Computed values

formula & case & functional & remark & lower limit of lg(r_TiN(100)/r_SiO2) at 250 °C & lower limit of lg(r_TiN(100)/r_SiO2) at 400 °C & lower limit of lg(r_TiN(100)/r_SiO2) at 550 °C & upper limit of the common logarithm of the ratio of the uptake rate on the (100) surface of TiN to that on SiO2 at 250 °C & upper limit of the common logarithm of the ratio of the uptake rate on the (100) surface of TiN to that on SiO2 at 400 °C & upper limit of the common logarithm of the ratio of the uptake rate on the (100) surface of TiN to that on SiO2 at 550 °C \\
\hline
pristine TiN(100) against an amorphous SiO2 surface carrying 4.1 OH groups per nm² & initial uptake of MoO2Br2 after the inhibitor butanethiol (100 Pa; a layer with a one-molecule gap in each cell wherever it stays), at 10 Pa precursor & transition-state theory on r²SCAN+rVV10 (no better than guessing on published processes) & this method missed its lab check on sticking probabilities; first steps on ideal surfaces, not a film's selectivity; one patch of a glass that a learned potential made; the limits are for a further step that takes 1 s or no time; the slab has a lower form; this approach missed its lab check on selectivity; uptake on TiN(100) is rough & -1.6 & -1.2 & -2.3 & 0.9 & 0.7 & 0.6 \\